crystal & space group & system & theory & D(E) averaged from about 0.4 eV below to about 0.4 eV above E$_{F}$ [states/eV per atom] \\
\hline
Bi1 Li2 Rh4 Zr1 & R$\bar{3}$m, no. 166 & Ag$_\text{Rh}$ (14-fold site), 6.25% Ag & DFT-LDA & 0.364 \\
Mo1 Si4 Ti2 W1 & Pmm2, no. 25 & Sb$_\text{Si}$ (next to 2 Mo, 6 Si, 3 Ti and 1 W), 6.25% Sb & GGA-PBEsol & 0.510 \\